The (100) surface of Ta10W (space group C2/m) (11.7 Å film) was studied in EAM (force field), where its surface energy per unit area equals 2.48 J/m^2.
Within DFT-LDA, the (11-20) surface of La2NiCuGe2 (space group P-6m2) (8.3 Å film) (remark: doubtful: it includes the strain energy of another functional's geometry) is found to have a surface energy per unit area of 1.46 J/m^2.